{"formula": "bare (0001) β-Si3N4", "case": "surface Si atom (bonded to 3 N, and to F of the adsorbate; 0.2 Å below the adsorbate-free surface's top heavy atom) beside the adsorbed product of the step WF5* → WF4* + F* (earlier: WF6 dissociates at its bond to F), adsorbed at a surface density of 0.67 × 10¹⁴ per cm²", "xc": "r²SCAN+rVV10", "remark": "the surface is metastable, as it has a lower form; the product may have lower forms", "shortest bond length Si-N [Å]": 1.63, "longest bond length Si-N [Å]": 1.84, "bond length Si-F (to the adsorbate) [Å]": 1.57}